| crystal | space group | theory | result |
|---|---|---|---|
| orthorhombic Fe5B2 | Cmmm | PBEsol+Gutzwiller | mass enhancement in the Gutzwiller approximation 1.30; γ per f.u. (Gutzwiller) 69.6 mJ/(mol K²); Gutzwiller rms local moment √⟨m_z²⟩ at the most magnetic site 1.83 μ_B |
| NaBS2 | R-3c | DFT-HSE06 | computed bandgap energy 3.50 eV |